Compound, Space group, measured, Functional, Remark, Result
HfN3NbZr, #44, -, PET-OMat-S (machine-learned potential), -, "shear modulus (VRH average) 120.5 GPa; Young's modulus E in the Hill approximation 312.8 GPa; Poisson's ratio νH in the Hill approximation 0.298; speed of sound (longitudinal, polycrystalline) 6.586 km s⁻¹; transverse sound velocity vt of the polycrystalline aggregate 3.536 km s⁻¹; Debye characteristic temperature from elastic data 519.0 K"
AlHf2Ru3, #164, -, PET-OMAD-S (machine-learned potential), -, "shear modulus (VRH average) 98.27 GPa; Young's modulus E in the Hill approximation 253.1 GPa; maximum zone-centre phonon frequency ω_max of the modelled cell 282.0 cm^-1; HfRu–AlRu mixing energy (Pm-3m endmembers as reference) -41.44 meV per atom; Poisson's ratio νH in the Hill approximation 0.288; speed of sound (longitudinal, polycrystalline) 5.162 km s⁻¹"
cubic O3SrZr, #221, "O3SrZr (Pnma): Poisson's ratio 0.25; O3SrZr (perovskite, Pnma): Young's modulus 170 GPa", rigid-ion Morse (force field), -, shear modulus (VRH average) 100.9 GPa; Young's modulus E in the Hill approximation 255.5 GPa; c11 401.2 GPa; c12 71.94 GPa; c44 71.94 GPa; Poisson's ratio νH in the Hill approximation 0.266
Ag5CdIn2, #139, -, SevenNet-0 (machine-learned potential), -, "shear modulus (VRH average) 10.51 GPa; Young's modulus E in the Hill approximation 30.11 GPa; maximum zone-centre phonon frequency ω_max of the modelled cell 145.7 cm^-1; Poisson's ratio νH in the Hill approximation 0.433; speed of sound (longitudinal, polycrystalline) 3.071 km s⁻¹; transverse sound velocity vt of the polycrystalline aggregate 1.058 km s⁻¹"
CGeSi4, #44, -, SevenNet-0 (machine-learned potential), doubtful: it relaxed to a cell whose proportions differ from the given one's by over 8%, shear modulus (VRH average) 34.78 GPa; Young's modulus E in the Hill approximation 93.51 GPa
Sn3STe2, P-3m1, -, MACE-MPA-0 (machine-learned potential), -, shear modulus (VRH average) 20.20 GPa; Young's modulus E in the Hill approximation 52.30 GPa; c11 69.09 GPa; c12 28.33 GPa; c13 33.50 GPa; c33 54.18 GPa
GeN4SiSn, #11, -, PBEsol, -, "shear modulus (VRH average) 60.36 GPa; Young's modulus E in the Hill approximation 162.5 GPa; Poisson's ratio νH in the Hill approximation 0.346; HV (empirical estimate) 9.114 GPa; speed of sound (longitudinal, polycrystalline) 7.144 km s⁻¹"
CO4Si, #20, -, MACE-MPA-0 (machine-learned potential), -, "shear modulus (VRH average) 61.80 GPa; Young's modulus E in the Hill approximation 134.0 GPa; maximum zone-centre phonon frequency ω_max of the modelled cell 1184 cm^-1; SiO2–CO2 mixing energy (P41212 endmembers as reference) 29.31 meV per atom; Poisson's ratio νH in the Hill approximation 0.084; speed of sound (longitudinal, polycrystalline) 7.084 km s⁻¹"
MgHfTiO5, Amm2, -, MACE-MPA-0+D3(BJ) (machine-learned potential), -, "shear modulus (VRH average) 66.60 GPa; Young's modulus E in the Hill approximation 173.8 GPa; maximum zone-centre phonon frequency ω_max of the modelled cell 730.7 cm^-1; Poisson's ratio νH in the Hill approximation 0.304; speed of sound (longitudinal, polycrystalline) 6.544 km s⁻¹; transverse sound velocity vt of the polycrystalline aggregate 3.469 km s⁻¹"
ordered MgSn0.25Ge0.25Si0.5N2, #1, -, PET-MAD-S 1.6 (machine-learned potential), -, shear modulus (VRH average) 91.80 GPa; Young's modulus E in the Hill approximation 230.3 GPa; maximum zone-centre phonon frequency ω_max of the modelled cell 858.6 cm^-1; Mg2GeSiN4–Mg2SnSiN4 mixing energy (Pc endmembers as reference) 1.642 meV per atom
Bh CoPt, #187, "CoPt (phase not stated): Young's modulus 196.13 GPa (tempered after quenching, partly ordered)", MEAM (force field), -, shear modulus (VRH average) 73.36 GPa; Young's modulus E in the Hill approximation 200.0 GPa; c11 373.2 GPa; c12 201.1 GPa; c13 175.3 GPa; c33 348.3 GPa
ordered InAs0.8Sb0.2, #160, -, SevenNet-0 (machine-learned potential), -, shear modulus (VRH average) 14.13 GPa; Young's modulus E in the Hill approximation 37.82 GPa; c11 55.68 GPa; c12 28.61 GPa; c13 29.29 GPa; c33 65.26 GPa
ThY, #123, -, PBEsol, doubtful, "shear modulus (VRH average) 32.88 GPa; mixing energy relative to Th and Y in the Fm-3m structure 37.68 meV per atom; Poisson's ratio νH in the Hill approximation 0.237; speed of sound (longitudinal, polycrystalline) 3.307 km s⁻¹; transverse sound velocity vt of the polycrystalline aggregate 1.942 km s⁻¹; Debye characteristic temperature from elastic data 205.0 K"
Hf9In10Ta3, #12, -, SevenNet-0 (machine-learned potential), -, shear modulus (VRH average) 31.58 GPa; Young's modulus E in the Hill approximation 86.61 GPa; maximum zone-centre phonon frequency ω_max of the modelled cell 185.2 cm^-1; Ta6In5–Hf6In5 mixing energy (P63/mmc endmembers as reference) -12.72 meV per atom
SbScTe3, #10, -, PBE+D3(BJ), -, shear modulus (VRH average) 21.86 GPa; Young's modulus E in the Hill approximation 54.06 GPa; maximum zone-centre phonon frequency ω_max of the modelled cell 232.3 cm^-1
ordered AlAs0.75Sb0.25, #160, -, PET-MAD-S 1.6+D3(BJ) (machine-learned potential), -, shear modulus (VRH average) 35.97 GPa; Young's modulus E in the Hill approximation 91.09 GPa; c11 118.0 GPa; c12 41.08 GPa; c13 33.36 GPa; c33 132.8 GPa
GaNi2Sb, #31, -, PET-OMat-S (machine-learned potential), -, shear modulus (VRH average) 34.04 GPa; Young's modulus E in the Hill approximation 91.52 GPa
ordered In0.5Ga0.5ScO3, #146, -, SevenNet-l3i5 (machine-learned potential), -, shear modulus (VRH average) 68.10 GPa; Young's modulus E in the Hill approximation 180.5 GPa; c11 284.7 GPa; c12 147.8 GPa; c13 115.0 GPa; c33 236.8 GPa
Zn2CdHgSe4, P-42m, -, Stillinger-Weber (force field), -, "shear modulus (VRH average) 25.67 GPa; Young's modulus E in the Hill approximation 67.23 GPa; maximum zone-centre phonon frequency ω_max of the modelled cell 311.9 cm^-1; Zn3CdSe4–CdHg3Se4 mixing energy (P-43m endmembers as reference) 8.174 meV per atom; Poisson's ratio νH in the Hill approximation 0.309; speed of sound (longitudinal, polycrystalline) 3.857 km s⁻¹"
CsI6RbSn, #216, -, PET-OMAD-S (machine-learned potential), -, shear modulus (VRH average) 6.21 GPa; Young's modulus E in the Hill approximation 15.87 GPa; maximum zone-centre phonon frequency ω_max of the modelled cell 161.1 cm^-1; Poisson's ratio νH in the Hill approximation 0.279
B3Co2Hf3Ru, #38, -, SevenNet-0 (machine-learned potential), -, shear modulus (VRH average) 66.09 GPa; Young's modulus E in the Hill approximation 179.5 GPa; maximum zone-centre phonon frequency ω_max of the modelled cell 496.9 cm^-1; HfRuB–HfCoB mixing energy (P-62m endmembers as reference) 14.53 meV per atom
ordered CdS0.75Te0.25, #25, -, PBE, -, "shear modulus (VRH average) 16.11 GPa; Young's modulus E in the Hill approximation 43.46 GPa; Poisson's ratio νH in the Hill approximation 0.349; speed of sound (longitudinal, polycrystalline) 3.754 km s⁻¹; transverse sound velocity vt of the polycrystalline aggregate 1.807 km s⁻¹; Debye characteristic temperature from elastic data 198.4 K"
BiSbSe4Tl2, #12, -, PET-OMat-S (machine-learned potential), -, "shear modulus (VRH average) 16.43 GPa; Young's modulus E in the Hill approximation 42.61 GPa; Poisson's ratio νH in the Hill approximation 0.296; speed of sound (longitudinal, polycrystalline) 2.791 km s⁻¹; transverse sound velocity vt of the polycrystalline aggregate 1.501 km s⁻¹; Debye characteristic temperature from elastic data 160.5 K"
Tl3AlGa2Se5Te, Cm, -, SevenNet-0+D3(BJ) (machine-learned potential), -, shear modulus (VRH average) 11.01 GPa; Young's modulus E in the Hill approximation 29.44 GPa; maximum zone-centre phonon frequency ω_max of the modelled cell 378.1 cm^-1; Tl3Ga3Se5Te–Tl3Al3Se5Te mixing energy (Cm endmembers as reference) -4.699 meV per atom; Poisson's ratio νH in the Hill approximation 0.337